DFT results

| formula | space group | method | E_form [eV per atom] |
|---|---|---|---|
| LiTlSnO4 | Imma | r2SCAN | -1.51 |